Calculated properties

perovskite SrTiO$_3$ with 4 Sr replaced by Ca in a supercell of 8 formula units, one SQS, (111)-oriented film, in-plane lattice fixed to that of SrRuO$_3$, space group P1, pseudocubic a ≤ b ≤ c
functional: DFT (PBEsol)
remark: not checked against measurements; the perovskite cell's tilts and polarity may come from its cation order
maximum absolute deviation of the lattice angles α, β, γ from 90°: 1.0 deg

V_Ge near the SiO$_2$/Si$_{0.5}$Ge$_{0.5}$(001) interface with Si$_{0.5}$Ge$_{0.5}$ coherently strained to Si, at a depth of 6.4 Å in the Si$_{0.5}$Ge$_{0.5}$ from interface 1, with 2 Ge + 2 Si as nearest neighbors
functional: hybrid DFT (HSE06)
remark: one site in one model
total spin moment in charge state 0: 0.00 Bohr magnetons
shortest distance between neighboring atoms across the vacancy, Si-Ge, charge state 0: 2.79 Å

N-covered Al(100) at a coverage of 18.9 N atoms/nm², starting from the clean surface, surface unit cell of 1.27 nm²
functional: r2SCAN+rVV10
remark: a rebuilt layer, which a real surface needn't reach; from a provisional projection
ICOHP averaged over the bonds from added N to its Al neighbours (4 bonded, one or more over 0.6 Å higher than the N): -5.29 eV
mean N–Al bond index ICOBI for added N located more than 0.6 Å below the topmost of its 4 bonded Al: 0.60

reaction Ir(C2H4)2(Cp)* → Ir(C2H4)(Cp)* + C2H4* on Ir(111) precovered with 5.6 CO per nm², 1.61 nm² surface supercell
functional: r2SCAN+rVV10//rev-vdW-DF2
remark: the same calculation in rev-vdW-DF2 missed its lab check on clean surfaces' barriers; DFT didn't follow the whole path; the clean surface's value is doubtful; it binds differently on the clean surface
difference in gas-referenced transition-state energy between the covered and clean surfaces (covered − clean): 0.08 eV

clean cubic TaN(100) in a distorted geometry, N atom (bonded to 2 C and Hf, and to Ta of the surface; N-C 1.47 Å, N-Hf 2.12 Å, N-surface Ta 2.35 Å) of intact adsorbed Hf(NMe2)4, at a coverage of 0.65/nm²
functional: r2SCAN ΔSCF on r2SCAN+rVV10 geometries
remark: its lab check passed, but had no case like this; the thin slab distorts; the surface is metastable, as it has a lower form; the slab is probably too thin, so it may be 0.4 eV off
N 1s CLS in the initial-state approximation, relative to the substrate peak: 0.28 eV

amorphous Ga-Zn-O with Ga:Zn = 5:1, O atom (bonded to 2 Ga and 1 Zn at 1.81 to 2.02 Å), undefected host, quenched structure no. 5
functional: DFT (r2SCAN)
remark: such values missed their lab check; a learned potential made the glass
¹⁷O quadrupolar coupling constant C_Q: 5.30 MHz
EFG asymmetry parameter η: 0.83

breaking of the Ti-O bond in a cluster model of TiO$_2$, Ti(OH)F$_2$-OTi(OH)$_3$, on reaction with HF$_2$⁻ in the aqueous phase, extra explicit waters: 3, etchant: 1 M, path: new group binds to the metal first
functional: PBE0-D3(BJ)/SMD//B3LYP-D4
remark: this method missed its lab check; the change with temperature is unreliable; the metal has fewer neighbors than in many solids, so may react far more easily than its film; the metal may hold too few waters; ωB97M-V's barriers on metals are below measured ones; forms with a further bridge, which can be much lower, were left out
log10 of the Eyring rate constant per bond (s⁻¹) at 80 °C and 1 M etchant: 4.0

amorphous Ga-Zn-O with Ga:Zn = 1:5, Zn atom (bonded to 4 O; 2.94 Å from the defect) at interstitial H (charge -1; as a hydroxyl; nearest metals Zn at 2.4 Å, Ga at 2.4 Å, Zn at 2.5 Å, Zn at 2.7 Å and Zn at 2.7 Å)
functional: DFT (r2SCAN)
remark: not checked against measurements; a learned potential made the glass; metals trap two of the electrons, and in HSE06 such forms are almost never as stable as charge +1; includes a lasting rearrangement of the glass; without the cell's charged background, about 0.2 eV higher per unit of positive charge; with the core hole its sign may differ
initial-state contribution to the Zn 1s binding energy shift from the average over Zn atoms in the defect-free film: 0.36 eV
ΔE$_B$(Zn 1s, initial state) with respect to the same site in the defect-free cell: 0.08 eV

a free-standing (111) film of 6 cation layers cut from polar orthorhombic (Pca21) ZrO2, polar axis c, 1×2 cell, with 2 × (OH⁻ added on the positive face and H⁺ added on the negative face), doped with 1 Si for Zr per 92 Å² cell, dopants in the middle layers
functional: r2SCAN+rVV10
remark: not checked against measurements; sensitive to the arrangement of H; its sign can depend on which middle layer the dopants took
doping-induced shift of the vacuum level at the positive polar face relative to that at the negative polar face: -0.40 eV

a shorted capacitor of wurtzite AlN (0001) between Nb(111) electrodes, 8 cation planes thick, bcc Nb strained to fit the film, abrupt single-domain model
functional: r2SCAN+rVV10
remark: not checked against measurements; an electrode reconstructed
P$_⊥$ (E = 0, mid-film structure, vs. layered hexagonal): 135.7 μC/cm²
electric flux density D at mid-thickness of the film: 136.2 μC/cm²
strain normal to the interface at the film's mid-thickness, taking bulk with the same in-plane lattice as zero: 0.0 %

monoclinic HfO2(010) between W(110) electrodes with 5.6 more O per nm², O atom (bonded to 3 Hf at 2.04 to 2.09 Å; 3.0 Å from the defect's centre; 4.4 Å into the monoclinic HfO2(010) from the electrode's outer plane) at Si on Hf's site (2.0 Å into the monoclinic HfO2(010) from the electrode's outer plane) in a stack
functional: LAK ΔSCF on r2SCAN geometries
remark: atoms' shifts narrowly missed their lab check; one small model of the interface; includes a wider rearrangement of the stack; the shift's zero is unsure by a few tenths of an eV
O 1s CLS vs. the average BE 3–5.5 Å from the metal in defect-free m-HfO$_2$(010): -0.31 eV

4H-SiC(000-1), with one H on each top C atom, etch step (*Si)CH3 + *Si-H → *Si-*Si + CH4(g) (CH4 leaving, with a neighbour's H; once the site has reacted with 2 H2), 0.98 nm² cell
functional: RPBE//r2SCAN+rVV10
remark: r2SCAN+rVV10 missed its lab check on barriers; on the hexagonally stacked one of this polytype's two terraces
energy barrier: 1.09 eV

α-cristobalite SiO2(101) with 4.9 single silanols per nm², reaction O-V(NEtMe)3* → O-VH(NEtMe)2* + MeN=CHMe (β-hydride elimination; following O-H* + V(NEtMe)4 → O-V(NEtMe)3* + HNEtMe; the grafted V is bonded to one O of the surface), 1.63 nm² cell
functional: transition-state theory on ωB97M-V//r2SCAN+rVV10 with a CCSD(T) cluster correction
remark: not checked against measurements; the products lie above the transition state
log10 of the rate constant in s⁻¹ at 100 °C: -12.3
log10 of the rate constant in s⁻¹ at 200 °C: -7.1
log10 of the rate constant in s⁻¹ at 300 °C: -3.6
log10 of the rate constant in s⁻¹ at 400 °C: -1.2

zincite (zinc monoxide), oxygen-site phosphorus (P$_\text{O}$), net spin moment: 0 μB for charge +7, 1 μB for charge +6
functional: HISS
remark: it has rearranged away from the named sites; the same atoms are lower as another defect; an unsure charge correction; one vibration describes it poorly; from an extrapolated curve; such values missed their lab check
Huang–Rhys factor S for relaxation in charge state +6 from the geometry of charge state +7: 49

rutile TiO2 (P42/mnm), Co on Ti's site, charge +1, spin 1, about C1 symmetry, nucleus: O with 1 Co at 1.81 Å and 2 Ti at 2.21 to 2.23 Å, with the most spin, mean of 2 alike
functional: r2SCAN on HSE06 geometries
remark: this charge is never the stable one; in a test radical the isotropic part was over 25% off the all-electron value
¹⁷O isotropic hyperfine coupling constant: -37.7 MHz
electron–nuclear dipolar coupling constant T for ¹⁷O (A∥ = A$_{iso}$ + 2T): -45.8 MHz

a 5-atom Co cluster on TiN(111), with a full layer of NH in the places of the next N, unreacted with the surface
functional: RPBE
remark: the same calculation in r2SCAN+rVV10 missed its lab check; rests on an intact structure that is metastable against reacting with the surface; an idealized termination; the flat form isn't level
flat-lying to heaped or upright conversion energy: -0.96 eV